triclinic F$_8$Hg$_2$InTl (P-1, no. 2) by DFT (r2SCAN) → volume 16 Å³ per atom
tetragonal Ni$_2$PdSi$_2$ (P4/mbm, no. 127) by DFT (r2SCAN) → volume 12 Å³ per atom